Computed values

crystal, symmetry, system, method, result
AlB2-type YB2, P6/mmm, -, DFT-PBEsol, "resistivity times mean free path, ρλ (in the basal plane) 10.06 10⁻¹⁶ Ω m²; resistivity times mean free path, ρλ (along c) 14.51 10⁻¹⁶ Ω m²"
copper(II) sulfide, P63/mmc, -, DFT (r2SCAN), "resistivity times mean free path, ρλ (in the basal plane) 10.61 10⁻¹⁶ Ω m²; resistivity times mean free path, ρλ (along c) 5.216 10⁻¹⁶ Ω m²"
MoP, P-6m2, at 6 GPa, DFT-PBE, "resistivity times mean free path, ρλ (in the basal plane) 12.37 10⁻¹⁶ Ω m²; resistivity times mean free path, ρλ (along c) 8.870 10⁻¹⁶ Ω m²"
fluorite-type lutetium dihydride, Fm-3m, (001) in-plane biaxial strain of +1.5%, DFT (r2SCAN), "resistivity times mean free path, ρλ (in the basal plane) 13.93 10⁻¹⁶ Ω m²; resistivity times mean free path, ρλ (along c) 14.40 10⁻¹⁶ Ω m²; energy relative to the unstrained cell 2.527 meV/atom; mean in-plane stress, positive in tension 2.509 GPa"
CuRh, P-3m1, -, DFT (r2SCAN), "resistivity times mean free path, ρλ (in the basal plane) 6.236 10⁻¹⁶ Ω m²; resistivity times mean free path, ρλ (along c) 7.998 10⁻¹⁶ Ω m²"
niobium carbide, P-6m2, fixed NbN cell, DFT-PBEsol, "resistivity times mean free path, ρλ (in the basal plane) 6.505 10⁻¹⁶ Ω m²; resistivity times mean free path, ρλ (along c) 7.109 10⁻¹⁶ Ω m²"
RhAl, P3m1, -, DFT-PBEsol, "resistivity times mean free path, ρλ (in the basal plane) 5.882 10⁻¹⁶ Ω m²; resistivity times mean free path, ρλ (along c) 19.80 10⁻¹⁶ Ω m²"
Hf2NbCN2, P3m1, -, DFT-PBEsol, "resistivity times mean free path, ρλ (in the basal plane) 8.105 10⁻¹⁶ Ω m²; resistivity times mean free path, ρλ (along c) 12.00 10⁻¹⁶ Ω m²; Poisson's ratio (Hill average) 0.233; longitudinal speed of sound in a polycrystal 6.643 km/s; transverse speed of sound in a polycrystal 3.918 km/s; elastic Debye temperature 575.1 K"